Calculated properties

Q: What does r²SCAN give for K₂Fe₂AlGaH₁₂ (space group C2) (+1.5% biaxial strain in the (001) plane)?
A: The mean atomic volume is 11 Å³ per atom.

Task: estimate the GGA-PBEsol result for Ir₃Fe (space group Cmcm).
Answer: mean atomic volume 13 Å³ per atom

Task: estimate the r²SCAN result for inverse Heusler Mn₂CoAl (space group F4̄3m) (remark: doubtful).
Answer: mean atomic volume 13 Å³ per atom

Task: estimate the HSEsol result for IrCo4Al5 (space group P4/mmm).
Answer: mean atomic volume 11 Å³ per atom